Computed values

| Formula | Space group | Method | ε$_{s}$ |
|---|---|---|---|
| Ba2SnTiO6 | Fm-3m | DFT (PBE) | 37.2 |